[HSE06+D3] H5NBr2 (Imm2): lowest optical phonon at the zone centre (negative if imaginary) = 61.11 cm⁻¹
[SevenNet-l3i5 (machine-learned potential)] WCo4Al3 (#139), in the unit cell of WRu4Al3: lowest optical phonon at the zone centre (negative if imaginary) = 38.05 cm⁻¹
[PET-MAD-S 1.6 (machine-learned potential)] BaMg2ZnGa (I4mm): lowest optical phonon at the zone centre (negative if imaginary) = 79.12 cm⁻¹
[PET-MAD-S 1.6 (machine-learned potential)] LaIrAs (I41md), +2% biaxial strain in the (100) plane, other dimensions held: lowest optical phonon at the zone centre (negative if imaginary) = 26.66 cm⁻¹
[SevenNet-l3i5 (machine-learned potential)] NaRbK2OI2 (#107): lowest optical phonon at the zone centre (negative if imaginary) = 19.72 cm⁻¹
[r2SCAN meta-GGA] BaSrAg2P2 (P-3m1), -2.4% biaxial strain in the (0001) plane: lowest optical phonon at the zone centre (negative if imaginary) = 77.94 cm⁻¹
[DFT (PBEsol)] Ag3Cd2BiO6 (#12): lowest optical phonon at the zone centre (negative if imaginary) = 31.53 cm⁻¹
[HSE06+D3] GaOCl (P21/m) (remark: doubtful: it relaxed to a cell whose proportions differ from the given one's by over 8%): lowest optical phonon at the zone centre (negative if imaginary) = 57.91 cm⁻¹
[DFT (PBEsol)] ordered Al2CS0.5Se0.5 (#82): lowest optical phonon at the zone centre (negative if imaginary) = 157.5 cm⁻¹, mean electronic relative permittivity = 7.091, long-wavelength refractive index (mean over directions) = 2.663
[HISS] ZrGa2 (P6/mmm): lowest optical phonon at the zone centre (negative if imaginary) = 29.44 cm⁻¹
[r2SCAN meta-GGA] LiBaAgVSe4 (#82): lowest optical phonon at the zone centre (negative if imaginary) = 38.42 cm⁻¹
[PET-OMAD-S (machine-learned potential)] Al3PBi2 (#156) (remark: metallic, and in good metals electrons carry most of the heat; the lattice part leaves out scattering by electrons, so may be too high): lowest optical phonon at the zone centre (negative if imaginary) = 32.02 cm⁻¹, mean lattice thermal conductivity at 300 K = 6.458 W/(m K), lattice thermal conductivity across the c axis at 300 K = 7.196 W/(m K), lattice thermal conductivity along the c axis at 300 K = 4.981 W/(m K), mean lattice thermal conductivity at 300 K with a single isotope of each element = 6.458 W/(m K)